Simulation summary

compound & symmetry & theory & result \\
\hline
TaZr₇C₄ & P3m1, #156 & DFT-r2SCAN & volume 16.9 Å³/atom \\
ZnHgSe₂ & Cm, #8 & DFT-PBEsol & formation energy -0.43 eV/atom \\